{"formula": "Y3Pt2Ga4", "sg": "C2/m, no. 12", "xc": "PET-OMat-S (machine-learned potential)", "volume [A^3/atom]": 20.3}
{"formula": "SrWO4", "sg": "C2/c, no. 15", "case": "Ta at the Sr position, site fraction 1/4", "xc": "TASK", "total spin moment per cell [Bohr magnetons]": 0.999, "largest local spin magnetic moment μ_spin [Bohr magnetons]": 0.291}
{"formula": "Sn3PtS5Te3", "sg": "Cm, no. 8", "case": "neutral Sn vacancy (site 3 of 3), 24-atom supercell", "xc": "HSE06+D3(BJ)", "density of electronic states g(E) within roughly 0.4 eV on either side of the Fermi level [states/eV per atom]": 0.133}
{"formula": "Ti4Ru5Al", "sg": "P4/mmm, no. 123", "case": "Hf at the Ti position (14-fold site), dopant: Hf, 5%", "xc": "r2SCAN", "density of electronic states g(E) within roughly 0.4 eV on either side of the Fermi level [states/eV per atom]": 0.258}
{"formula": "LaIr2CoAl4", "sg": "R-3m, no. 166", "case": "neutral Al vacancy (4-fold site), 32-atom cell, chemical potentials of the pure elements", "xc": "HSE06", "remark": "doubtful: it includes the strain energy of another functional's geometry", "energy of formation [eV]": 2.91}
{"formula": "Ta4N5(100) surface", "sg": "I4/m, no. 87", "case": "13.6 Å thick layer", "xc": "r2SCAN", "density of electronic states g(E) within roughly 0.2 eV on either side of the Fermi level [states/eV per atom]": 0.273}
{"formula": "TiCu2Al", "sg": "Fm-3m, no. 225", "case": "Nb at the Ti position, site fraction 1/8", "xc": "N12", "energy of substitution [eV]": 0.78}
{"formula": "Mg2GaAl3O8", "sg": "R3m, no. 160", "case": "neutral Mg vacancy (6-fold site), 56-atom cell, chemical potentials of the pure elements", "xc": "r2SCAN", "energy of formation [eV]": 9.39}
{"formula": "W2MoSiC4(11-20) surface", "sg": "P3m1, no. 156", "case": "4.7 Å thick layer", "xc": "r2SCAN", "VBM depth below vacuum [eV]": 4.67}
{"formula": "Hf3TiTe8", "sg": "R-3m", "case": "sheet, 3 layers", "xc": "HSE06+D3(BJ)", "E_vac − EF [eV]": 4.85}
{"formula": "Sr3Pd3Ga2Sn", "sg": "Amm2, no. 38", "xc": "r2SCAN", "remark": "doubtful: the cells may differ in a second way, such as a distortion that only some of them made, so their differences needn't come from the stated change", "density of electronic states g(E) within roughly 0.4 eV on either side of the Fermi level [states/eV per atom]": 0.432, "ΔE_mix vs. P-62m SrPdGa and P-62m SrPdSn [meV/atom]": 0.826}
{"formula": "LaIr3Pt2", "sg": "P6/mmm", "case": "neutral La vacancy, 36-atom cell", "xc": "PBEsol", "density of electronic states g(E) within roughly 0.4 eV on either side of the Fermi level [states/eV per atom]": 0.923}
{"formula": "Ti3MoRh2(10-10) surface", "sg": "P-3m1, no. 164", "case": "11.3 Å thick layer", "xc": "r2SCAN", "specific surface energy [J/m²]": 2.69}
{"formula": "Ti2W2AlC3", "sg": "P-6m2, no. 187", "case": "N at the C position (next to 6 Ti), dopant: N, 5.56%", "xc": "r2SCAN+SOC", "density of electronic states g(E) within roughly 0.4 eV on either side of the Fermi level [states/eV per atom]": 0.495}
{"formula": "SnGeSSe3", "sg": "Cm, no. 8", "case": "2D sheet, 2L", "xc": "HSE06+D3(BJ)", "remark": "doubtful", "VBM depth below vacuum [eV]": 6.15}
{"formula": "YRhGa", "sg": "Pnma", "xc": "PBEsol", "density of electronic states g(E) within roughly 0.4 eV on either side of the Fermi level [states/eV per atom]": 0.597}
{"formula": "2H-Ge", "case": "substitutional Ni, site fraction 1/48", "xc": "LDA", "remark": "doubtful: it includes the strain energy of another functional's geometry", "energy of substitution [eV]": 0.95}
{"formula": "SrLa2", "sg": "P-3m1", "case": "(10-10) surface, 9.8 Å film", "xc": "r2SCAN", "E_vac − EF [eV]": 2.80}
{"formula": "TiIr4Al5", "sg": "P4/mmm", "case": "(110) surface, 6.2 Å film", "xc": "HSE06", "density of electronic states g(E) within roughly 0.2 eV on either side of the Fermi level [states/eV per atom]": 0.475}
{"formula": "Ti2Ni3Si4", "sg": "Cmce", "case": "(110) surface, 9.4 Å film", "xc": "BEEF-vdW", "E_vac − EF [eV]": 4.81}
{"formula": "MoRu3", "sg": "P6_3/mmc, no. 194", "xc": "SevenNet-l3i5 (machine-learned potential)", "C44 [GPa]": 62.66, "isotropic Poisson ratio (VRH)": 0.387, "polycrystalline P-wave velocity [km/s]": 5.914, "transverse acoustic velocity vT in polycrystalline form [km/s]": 2.537, "θD from elastic constants [K]": 351.0}
{"formula": "CoPt2(001) surface", "sg": "Cmcm, no. 63", "case": "7.6 Å thick layer", "xc": "PBEsol", "E_vac − EF [eV]": 5.41}
{"formula": "La3FeC3(001) surface", "sg": "Cmcm, no. 63", "case": "5.4 Å thick layer", "xc": "HSE12s", "remark": "doubtful", "E_vac − EF [eV]": 2.39}
{"formula": "Sc2Mn2CSi2", "sg": "I4/mmm", "case": "neutral Sc interstitial, 35-atom cell", "xc": "HSE06", "density of electronic states g(E) within roughly 0.4 eV on either side of the Fermi level [states/eV per atom]": 0.448, "DOS spin polarization near EF [%]": 17.11, "largest local spin magnetic moment μ_spin [Bohr magnetons]": 1.653}
{"formula": "InGaSSe", "sg": "C2/m", "case": "neutral Ga vacancy, 24-atom cell", "xc": "LDA", "total spin moment per cell [Bohr magnetons]": 0.923, "largest local spin magnetic moment μ_spin [Bohr magnetons]": 0.392}
{"formula": "Li2TiF6", "sg": "P-31m, no. 162", "case": "neutral Li vacancy, 27-atom cell, chemical potentials of the pure elements", "xc": "HSE06", "remark": "doubtful: it includes the strain energy of another functional's geometry", "energy of formation [eV]": 8.41}
{"formula": "Ti3Zn2N", "sg": "P4_132, no. 213", "case": "neutral Ti vacancy, 24-atom supercell", "xc": "MS0", "density of electronic states g(E) within roughly 0.4 eV on either side of the Fermi level [states/eV per atom]": 0.792}
{"formula": "RbCu2I3(100) surface", "sg": "Pnma, no. 62", "case": "13.9 Å thick layer", "xc": "PBEsol", "VBM depth below vacuum [eV]": 4.46}
{"formula": "Ti4CrN5", "sg": "R-3m, no. 166", "case": "neutral Ti vacancy (site 1 of 2), 40-atom supercell", "xc": "HSE06", "total spin moment per cell [Bohr magnetons]": 8.166, "largest local spin magnetic moment μ_spin [Bohr magnetons]": 2.408}
{"formula": "Co4ZnAl5(110) surface", "sg": "P4/mmm, no. 123", "case": "6.0 Å thick layer", "xc": "r2SCAN", "density of electronic states g(E) within roughly 0.2 eV on either side of the Fermi level [states/eV per atom]": 0.691}
{"formula": "CaPtO3", "sg": "P6322", "xc": "r2SCAN", "remark": "doubtful", "directionally averaged hole effective mass (harmonic mean) [m₀]": 2.368}
{"formula": "AgInTe2", "sg": "I-42d", "xc": "r2SCAN+SOC", "calculated maximum bandgap in the neighbourhood of the Fermi energy [eV]": 0.364, "calculated energy separation between the highest filled and lowest empty states [eV]": 0.364, "measured": "band gap 1.0 eV (bulk)"}